{"compound": "MgGa2SnN4", "space_group": "I-42m, no. 121", "system": "(102) facet", "method": "r2SCAN+rVV10", "ionization potential [eV]": 5.10}
{"compound": "Ca3Al2O6", "space_group": "I4/mmm, no. 139", "system": "(001) facet", "method": "DFT-r2SCAN", "ionization potential [eV]": 4.43}
{"compound": "CrTi2O6", "space_group": "P-31m, no. 162", "system": "(10-12) facet", "method": "r2SCAN+U+rVV10", "ionization potential [eV]": 6.64}
{"compound": "CsCu3S2", "space_group": "P-3m1", "system": "(0001) surface", "method": "DFT-r2SCAN", "ionization potential [eV]": 2.71}
{"compound": "BaBr4", "space_group": "P-1, no. 2", "system": "(010) facet", "method": "r2SCAN+rVV10", "ionization potential [eV]": 7.08}
{"compound": "CuCdAlTe3", "space_group": "Cm, no. 8", "system": "(010) facet", "method": "r2SCAN+rVV10", "ionization potential [eV]": 5.07}
{"compound": "Sc3CrO6", "space_group": "R-3, no. 148", "system": "(21-34) facet", "method": "r2SCAN+U", "ionization potential [eV]": 4.61}
{"compound": "Mg3Nb2O8", "space_group": "C2/m, no. 12", "system": "(010) facet", "method": "DFT-r2SCAN", "ionization potential [eV]": 6.57}
{"compound": "Eu2RuH6", "space_group": "Fm-3m, no. 225", "system": "(111) facet", "method": "DFT-r2SCAN", "ionization potential [eV]": 1.49}
{"compound": "K3Ca2TaO6", "space_group": "C2/m, no. 12", "system": "(10-1) facet", "method": "DFT-r2SCAN", "ionization potential [eV]": 3.71}
{"compound": "MgGaVO4", "space_group": "P4122, no. 91", "system": "(110) facet", "method": "r2SCAN+U", "ionization potential [eV]": 4.99}
{"compound": "CaCo2O4", "space_group": "Pnma, no. 62", "system": "(100) facet, no spin", "method": "DFT-r2SCAN", "ionization potential [eV]": 1.78}
{"compound": "LuSF", "space_group": "R-3m", "system": "(01-12) surface", "method": "DFT-r2SCAN", "ionization potential [eV]": 6.34}
{"compound": "HgCd2Te2Se", "space_group": "Cmc21", "system": "(110) surface", "method": "r2SCAN+rVV10", "ionization potential [eV]": 5.61}
{"compound": "K4HgAs2", "space_group": "R-3m, no. 166", "system": "(0001) facet", "method": "r2SCAN+rVV10", "ionization potential [eV]": 2.52}
{"compound": "RbTb2Ag3Te5", "space_group": "Cmcm", "system": "(010) surface", "method": "r2SCAN+rVV10", "remark": "4f levels left out", "ionization potential [eV]": 3.99}